MgRu2O6 [#162]
functional: r2SCAN
mass density: 5.44 g/cm^3
formation energy with respect to competing phases: 50 meV per atom
crystal binding energy relative to isolated atoms: 4.96 eV per atom

Ni2C6P2O9 [#215]
functional: r²SCAN+rVV10
mass density: 1.94 g/cm^3
formation energy with respect to competing phases: 454 meV per atom
crystal binding energy relative to isolated atoms: 5.62 eV per atom

Ge3As2P [#12]
functional: r2SCAN
mass density: 4.53 g/cm^3
formation energy with respect to competing phases: 2 meV per atom
crystal binding energy relative to isolated atoms: 3.51 eV per atom

LiSb3O8 [#14]
functional: r2SCAN
mass density: 6.11 g/cm^3
formation energy with respect to competing phases: -58 meV per atom
crystal binding energy relative to isolated atoms: 4.32 eV per atom

PtGeTe [#198]
functional: r2SCAN
mass density: 10.53 g/cm^3
formation energy with respect to competing phases: 29 meV per atom
crystal binding energy relative to isolated atoms: 4.41 eV per atom

SrUF6 [Fm-3m]
functional: r²SCAN+rVV10
mass density: 3.78 g/cm^3
formation energy with respect to competing phases: 142 meV per atom
crystal binding energy relative to isolated atoms: 5.67 eV per atom

Nb5W3 [Cmmm]
functional: r2SCAN
mass density: 12.36 g/cm^3
formation energy with respect to competing phases: 20 meV per atom
crystal binding energy relative to isolated atoms: 7.02 eV per atom
DOS at EF: 0.90 per eV per atom

InCr(BO3)2 [R-3]
functional: r²SCAN+U+rVV10
mass density: 4.98 g/cm^3
formation energy with respect to competing phases: -1 meV per atom

Tc2Si [I4/mmm]
functional: r2SCAN
mass density: 9.41 g/cm^3
formation energy with respect to competing phases: -47 meV per atom
crystal binding energy relative to isolated atoms: 6.16 eV per atom
DOS at EF: 0.46 per eV per atom

Pd4Se [P-421c]
functional: r²SCAN+rVV10
mass density: 10.76 g/cm^3
formation energy with respect to competing phases: -11 meV per atom
crystal binding energy relative to isolated atoms: 4.28 eV per atom
DOS at EF: 0.44 per eV per atom
observed: density = 10.74 g/cm³ (pycnometry)

ordered InAs0.75P0.25 [#215]
functional: r2SCAN
mass density: 5.34 g/cm^3
formation energy with respect to competing phases: 4 meV per atom
crystal binding energy relative to isolated atoms: 3.08 eV per atom

FeNb2O6 (iron(II) niobate) [#60]
functional: r2SCAN
mass density: 5.47 g/cm^3
formation energy with respect to competing phases: -19 meV per atom
crystal binding energy relative to isolated atoms: 6.43 eV per atom